[PBEsol] LuGe2 (space group Cmmm), (100) plane strained biaxially by +1%: density of states within about 0.2 eV of the Fermi energy = 0.345 states/eV per atom, E(ε) − E(0) = 1.652 meV per atom, average in-plane stress (σxx + σyy)/2 (tensile > 0) = 1.353 GPa
[LDA] Fe3CoNi3 (space group Imm2): density of states within about 0.2 eV of the Fermi energy = 1.172 states/eV per atom, spin polarization P close to the Fermi level = -42.91 %, max. atomic spin moment ms = 2.461 μ_B
[PBEsol] Cu6GeGa (space group Pmm2): density of states within about 0.2 eV of the Fermi energy = 0.279 states/eV per atom
[PBEsol] Ti2HfMoSi4 (space group Pmm2): density of states within about 0.2 eV of the Fermi energy = 0.640 states/eV per atom
[optB88-vdW] TaReS2Se2 (space group P-6m2): density of states within about 0.2 eV of the Fermi energy = 0.723 states/eV per atom
[PBEsol] Ti2HfCN2 (space group Imm2), uniaxial ε_[100] = +1%, ε⊥ = 0: density of states within about 0.2 eV of the Fermi energy = 0.365 states/eV per atom, E(ε) − E(0) = 1.585 meV per atom, σ (uniaxial, tension positive) = 5.105 GPa
[r2SCAN] LaMnAsBi (space group I4/mmm): density of states within about 0.2 eV of the Fermi energy = 1.027 states/eV per atom, max. atomic spin moment ms = 3.670 μ_B
[GFN1-xTB (tight binding)] ordered Sn0.5Si1.5GeC (space group Cm), uniaxial ε_[100] = +2%, ε⊥ = 0: density of states within about 0.2 eV of the Fermi energy = 0.052 states/eV per atom